Simulation summary

Task: estimate the r2SCAN meta-GGA result for LaHfO (space group Pbcm).
Answer: ρ 9.75 g/cm^3, energy relative to the most stable decomposition products 28 meV per atom, cohesive energy 6.40 eV/atom and total DOS at the Fermi energy 0.53 per eV per atom

Q: What does r2SCAN meta-GGA give for Ir2OsO6 (space group P42/mnm)?
A: The fully quasi-harmonic mean linear thermal expansivity at T = 300 K computed with r2SCAN is 3.3 ×10⁻⁶ K⁻¹ and the percentage of the positive CTE contribution offset by negative-Grüneisen modes at 300 K (r2SCAN) is 4 %.

Task: estimate the r2SCAN meta-GGA result for HfMn3Rh3Pd (space group R-3m).
Answer: ρ 10.44 g/cm^3, cohesive energy 5.19 eV/atom and total DOS at the Fermi energy 0.209 per eV per atom

Task: estimate the r2SCAN+U result for cobaltous oxide (CoO) (space group C2/m).
Answer: spontaneous magnetization 0.00 T and lowest energy among non-FM spin configurations, referenced to FM -56 meV per magnetic atom

Task: estimate the r2SCAN meta-GGA result for NaHgSb (space group P63mc).
Answer: bulk modulus K 39 GPa

Q: What does r2SCAN meta-GGA give for HfTiCr2Ge2 (space group P-62m)?
A: The ρ is 8.37 g/cm^3, the energy relative to the most stable decomposition products is 40 meV per atom, the cohesive energy is 4.75 eV/atom and the total DOS at the Fermi energy is 0.44 per eV per atom.

Q: What does r2SCAN meta-GGA give for the (201) face of Co2TiSi (space group Pnma)?
A: The surface energy σ is 2.14 J m-2.

Q: What does r2SCAN+U give for CaMn(PO4)2 (space group C2/m)?
A: The ρ is 3.41 g/cm^3 and the energy relative to the most stable decomposition products is -2 meV per atom.

Task: estimate the r2SCAN meta-GGA result for La5GdO8 (space group P3m1).
Answer: mean atomic volume 17.9 Å^3/atom

Q: What does r2SCAN meta-GGA give for TiMnRuAl (space group F-43m)?
A: The max. atomic moment is 3.15 μB, the spontaneous magnetization is 0.00 T, the absolute DOS spin polarization at E_F is 0.00 % and the lowest energy among non-FM spin configurations, referenced to FM is -40 meV per magnetic atom.

Q: What does r2SCAN meta-GGA give for the (10-14) face of ilmenite-type CoMnO3?
A: The surface energy σ is 1.30 J m-2.

Task: estimate the r2SCAN+DMFT at 600 K with a fixed double counting, paramagnetic result for NiTaN2 (space group C2/m) (double counting: fixed, bands: r2scan, kelvin: 600).
Answer: band gap of the paramagnetic state from DMFT 0.0 eV, largest dynamically screened local magnetic moment along a single axis in the paramagnetic phase (DMFT) 0.58 μB and max. local √⟨m_z²⟩ (DMFT) 1.13 μB